We ran r2SCAN with HSE06 band edges on zirconium monogermanide/silicon(111) and found that its electron barrier is 0.245 eV and its hole barrier is 0.874 eV.

We ran r2SCAN+rVV10 with HSE06 band edges on Fd-3m YRh2(100) on Pnma Ba3GeO(010) (remark: this method failed a lab check: a barrier's change between two metals on one substrate) and found that its electron barrier is 0.790 eV and its hole barrier is -0.210 eV.

Experimentally, Al on ZrO2 has a Schottky barrier for electrons of 2.7 eV (ALD film on (100) Si, internal photoemission). When the fcc aluminum(100)/tetragonal zirconia(100) interface, lattice match 4 is calculated with r2SCAN+rVV10 with HSE06 band edges (remark: this method failed a lab check: a barrier's change between two metals on one substrate), the electron barrier is 0.920 eV and the hole barrier is 4.77 eV.

We ran r2SCAN+rVV10 with HSE06 band edges on the fcc rhodium(100)/hexagonal InGaO3(11-20) interface (remark: this method failed a lab check: a barrier's change between two metals on one substrate) and found that its electron barrier is 0.188 eV and its hole barrier is 3.11 eV.

When the orthorhombic Ir2Si(010)/γ-Sr2GeSe4(010) interface, lattice match 2 is calculated with r2SCAN+rVV10 with HSE06 band edges (remark: this method failed a lab check: a barrier's change between two metals on one substrate), the electron barrier is 0.782 eV and the hole barrier is 1.85 eV.

We ran r2SCAN+rVV10 with HSE06 band edges on the orthorhombic LaRh(010)/cubic potassium magnesium fluoride (100) interface (remark: this method failed a lab check: a barrier's change between two metals on one substrate) and found that its electron barrier is 2.70 eV and its hole barrier is 7.09 eV.

We ran r2SCAN with HSE06 band edges on zinc/cadmium selenide (000-1) (remark: this method failed a lab check: a barrier's change between two contacts on one III–V crystal; this method failed a lab check: a barrier's change between two nitrides or other such compounds on Si or Ge) and found that its electron barrier is 0.0487 eV and its hole barrier is 1.37 eV.

We ran r2SCAN+rVV10 with HSE06 band edges on the cubic zirconium nitride (100)/tetragonal AgLaOS(001) interface (remark: this method failed a lab check: a barrier's change between two metals on one substrate) and found that its electron barrier is 0.287 eV and its hole barrier is 2.11 eV.

When the hexagonal cobalt(0001)/trigonal Ge2As2Te5(0001) interface is calculated with r2SCAN+rVV10 with HSE06 band edges (remark: this method failed a lab check: a barrier's change between two metals on one substrate), the electron barrier is 0.00533 eV and the hole barrier is 0.446 eV.

When Fm-3m Au(111) on P-31m SrSb2O6(10-11) is calculated with r2SCAN+rVV10 with HSE06 band edges (remark: this method failed a lab check: a barrier's change between two metals on one substrate), the electron barrier is 1.58 eV and the hole barrier is 3.27 eV.

When ML titanium trisulfide contacted by ruthenium aluminide (110) is calculated with r2SCAN+rVV10 with HSE06 band edges (remark: the sheet didn't stay whole; this method failed a lab check: a barrier's change between two contacts, against spectra), the electron barrier is 0.0339 eV and the hole barrier is 1.08 eV.

When nickel disilicide/Ga2AsP(110) is calculated with r2SCAN with HSE06 band edges (remark: this method failed a lab check: a barrier's change between two contacts on one III–V crystal; this method failed a lab check: a barrier's change between two nitrides or other such compounds on Si or Ge), the electron barrier is 1.08 eV and the hole barrier is 0.732 eV.

When the fcc aluminum(100)/tetragonal cadmium tin phosphide (110) interface is calculated with r2SCAN+rVV10 with HSE06 band edges (remark: this method failed a lab check: a barrier's change between two metals on one substrate), the electron barrier is 0.168 eV and the hole barrier is 1.03 eV.

We ran r2SCAN+rVV10 with HSE06 band edges on ML α-In2Se3 (tetrahedral indium down) contacted by vanadium disulfide (remark: this method failed a lab check: a barrier's change between two contacts, against spectra) and found that its electron barrier is 1.29 eV and its hole barrier is 0.246 eV.

We ran r2SCAN+rVV10 with HSE06 band edges on Fm-3m Au(111) on F-43m CuI(111)A, fit 3 (remark: this method failed a lab check: a barrier's change between two metals on one substrate) and found that its electron barrier is 1.85 eV and its hole barrier is 0.703 eV.

We ran r2SCAN+rVV10 with HSE06 band edges on the cubic AuZn(111)/orthorhombic indium monosulfide (010) interface (remark: this method failed a lab check: a barrier's change between two metals on one substrate) and found that its electron barrier is 1.27 eV and its hole barrier is 0.623 eV.